DFT results

Formula  System  Functional  Remark  Adsorption energy before reaction (negative if bound) [eV]  Reaction energy (from the separated reactants to the separated products) [eV]  Reaction energy (from the separated reactants to the adsorbed products, before desorption) [eV]  Desorption energy of the gaseous product [eV]
(101) face of α-cristobalite (SiO2) bearing 4.9 single silanols (≡Si–OH) per square nanometre  reaction O-In(NMe2)2* + NH3 → O-In(NH2)(NMe2)* + HNMe2 (co-reactant's ligand exchange; following O-H* + In(NMe2)3 → O-In(NMe2)2* + HNMe2; the grafted In is bonded to one O and one OH of the surface), 1.63 nm² supercell  HSE06-D3(BJ)//r²SCAN+rVV10 with a ωB97M-V cluster correction  not checked against measurements; the starting surface has a lower form  -0.87  0.73  -0.59  1.32